crystal & space group & method & remark & result & expt. \\
\hline
orthorhombic Ca-Bi compound CaBi₂(150) surface & Cmcm, #63 & r2SCAN+rVV10 & - & surface energy per unit area 0.63 J/m^2 & - \\
bilayer Mg2Al2S5 & - & r2SCAN+rVV10 & - & out-of-plane interlayer stiffness 41.4 GPa/nm; k_s 11.5 GPa/nm; interlayer gap between outermost atomic planes 3.25 Å & - \\
C2/m Hf2Te(001) on Amm2 BaTiO3(010) & - & r2SCAN+rVV10 with HSE06 band edges & this method failed a lab check: a barrier's change between two metals on one substrate & n-type SBH 0.166 eV; p-type SBH 3.35 eV & - \\
rhombohedral Sb₂Te₂Se(0001)/cubic BaF₂(111) stack & - & r2SCAN+rVV10 & - & interface separation energy 0.300 J/m^2; shortest interatomic distance across the interface 3.54 Å; interface dipole 0.0823 eV & - \\
Pm-3m RuAl(100) on P42/mnm NiF2(100) & - & r2SCAN+rVV10 & - & shortest interatomic distance across the interface 1.81 Å; interface dipole -2.17 eV & - \\
ZrO₂(1̄11) (baddeleyite type) with a Rh(111) overlayer & - & r2SCAN+rVV10 & this method failed a lab check: a work of adhesion's change between two substrates & work of interfacial separation per unit area 1.46 J/m^2; min(W_sep, 2γ_metal) 1.46 J/m^2; wetting angle θ 117 degrees & - \\
cubic LaH₂(111)/orthorhombic AlGaN₂(010) [wurtzite (10-10)] stack & - & r2SCAN+rVV10 & this method failed a lab check: work of separation & interface separation energy 1.81 J/m^2 & - \\
cubic HoTl(100)/hexagonal Zr(101̄0) stack & - & r2SCAN+rVV10 & - & interface separation energy 2.82 J/m^2; shortest interatomic distance across the interface 2.93 Å; contact potential difference Φ(HoTl) − Φ(Zr) -0.389 eV & - \\
trigonal AgScSe₂(101̄0)/tetragonal TeO₂(110) interface, fit 3 & - & r2SCAN+rVV10 with HSE06 band edges & - & E_v(AgScSe₂) - E_v(TeO₂) 2.26 eV; E_c(AgScSe₂) - E_c(TeO₂) -0.515 eV & - \\
Ir₃Sb gate on amorphous Al₂O₃ & - & r2SCAN meta-GGA & a learned potential made the glass; this method failed a lab check: effective work function on HfO₂ & EWF 4.68 eV & - \\
cubic LiBr(110)/tetragonal CuGaS₂(110) interface & - & r2SCAN+rVV10 with HSE06 band edges & - & E_v(LiBr) - E_v(CuGaS₂) -2.14 eV; E_c(LiBr) - E_c(CuGaS₂) 1.81 eV & - \\
cubic SrO(100)/tetragonal Zn₃P₂(001) interface & - & r2SCAN+rVV10 with HSE06 band edges & - & E_v(SrO) - E_v(Zn₃P₂) -3.23 eV; E_c(SrO) - E_c(Zn₃P₂) 0.375 eV & - \\
I4/m Ti5Te4(100) on I4/m Nb5Te4(100), fit 3 & - & r2SCAN+rVV10 & - & interface separation energy 1.57 J/m^2; shortest interatomic distance across the interface 2.71 Å; contact potential difference Φ(Ti₅Te₄) − Φ(Nb₅Te₄) -0.375 eV & - \\
orthorhombic BaCO₃(001)/hexagonal GaN(101̄0) stack & - & r2SCAN+rVV10 & - & interface separation energy 0.963 J/m^2; shortest interatomic distance across the interface 2.05 Å; interface dipole -2.53 eV & - \\
Mg3MoO6 & R3 & r2SCAN meta-GGA & - & high-frequency dielectric constant ε_∞ (r2SCAN) 4.25 & - \\
TiO₂(101) (rutile type) with a Ni(001) overlayer & - & r2SCAN+rVV10 & this method failed a lab check: a work of adhesion's change between two substrates & work of interfacial separation per unit area 1.81 J/m^2; min(W_sep, 2γ_metal) 1.81 J/m^2; wetting angle θ 112 degrees & Ni on TiO2: work of adhesion = 1.76 J/m² (liquid metal, sessile drop) \\